First-principles data

Q: What does GAM give for the rhombohedral HfTiNi$_{2}$Si$_{2}$(11$\bar{2}$0) surface [R3m, No. 160] (7.9 Å film)?
A: The surface energy is 2.31 J/m2.

Q: What does DFT (PBEsol) give for the (110) surface of TaCo2In [Fm-3m] (4.3 Å film)?
A: The surface energy is 1.86 J/m2.

Q: What does DFT (PBEsol) give for arsenopyrite-type RhP2 [P21/c]?
A: The computed smallest direct gap is 0.780 eV.

Task: estimate the HISS result for the orthorhombic CaCuO$_{2}$(110) surface [Cmmm, No. 65] (18.9 Å film).
Answer: computed band gap 0.00 eV
When bulk CaCuO2 (P4/mmm) is measured, the band gap is 1.5 eV.

Task: estimate the DFT (PBEsol) result for cubic Mn$_{2}$CoZn [F$\bar{4}$3m, No. 216] (remark: doubtful).
Answer: density of states within about 0.2 eV of the Fermi level 0.776 states/eV per atom, mean Fermi velocity 1.982 10⁵ m/s, spin polarisation near the Fermi level 79.51 %, shear modulus (Hill average) 73.69 GPa, Young's modulus (Hill average) 191.6 GPa and elastic constant C11 201.6 GPa

Q: What does HSE06 hybrid DFT give for an aluminum-for-manganese substitution (AlMn) in monoclinic Na$_{2}$MnSnO$_{4}$ [P2/m, No. 10] (1 in 4) (remark: doubtful: it includes the strain energy of another functional's geometry)?
A: The substitution energy is -1.06 eV.

Task: estimate the r2SCAN meta-GGA result for the (010) surface of PtNi4CuAl4 [Amm2] (3.8 Å film).
Answer: surface energy 2.00 J/m2

Q: What does r2SCAN meta-GGA give for trigonal Pt$_{2}$AgTe$_{3}$ [P$\bar{3}$m1, No. 164]?
A: The lattice constant a is 7.965 Å, the lattice constant c is 5.363 Å, the density is 9.928 g/cm³, the mean distance to the nearest neighbour is 2.664 Å and the shortest distance between two atoms is 2.611 Å.